| crystal | space group | system | measured | method | remark | E_f [eV atom⁻¹] |
|---|---|---|---|---|---|---|
| Sn2GeSi3C6 | P-62m | - | - | rVV10 | - | 0.84 |
| 3C-carborundum | F-43m | - | formation enthalpy -65.3 kJ/mol, or -0.338 eV/atom (β, cubic, 298 K) | vdW-DF | doubtful: it includes the strain energy of another functional's geometry | -0.26 |
| Be2LaYO5 | Cc | - | - | SevenNet-l3i5 (machine-learned potential) | - | -3.11 |
| Cs2PbGeI6 | P4/m | - | - | PET-MAD-S 1.6 (machine-learned potential) | - | -1.19 |
| Zn3CdS4 | P-43m | - | - | WC | doubtful: it includes the strain energy of another functional's geometry | -0.71 |
| MgCd3S4 | P2_1/m | - | - | SevenNet-0 (machine-learned potential) | - | -0.73 |
| In5GaPSb2As3 | Cm | - | - | revPBE | doubtful: it includes the strain energy of another functional's geometry | -0.21 |
| SnSiGe2 | Pm | - | - | r2SCAN+SOC | doubtful: it includes the strain energy of another functional's geometry | 0.07 |
| NbMoSe4 | Cm | - | - | DFT-LDA | doubtful: it includes the strain energy of another functional's geometry | -0.79 |
| FeRh2Ni | P-6m2 | - | - | DFT (PBEsol) | doubtful | 0.09 |
| Ga2Al2NAs2P | Pm | - | - | DFT (PBE) | - | -0.31 |
| YbBiSb | Amm2 | - | - | r2SCAN meta-GGA | doubtful: it includes the strain energy of another functional's geometry | -0.67 |
| MnBi2Se2Te2 | R-3m | nanosheet, 1 layer thick | - | MACE-MPA-0+D3(BJ) (machine-learned potential) | - | -0.25 |
| Sc2InAl3N6 | P31m | - | - | PET-OMat-S (machine-learned potential) | - | -1.19 |
| Zn4Se3S | Pm-3m | - | - | r2SCAN+rVV10 | - | -0.58 |
| wurtzite indium mononitride | - | - | formation enthalpy -4.2 kcal/mol (298 K) | PET-MAD-S 1.6 (machine-learned potential) | - | -0.13 |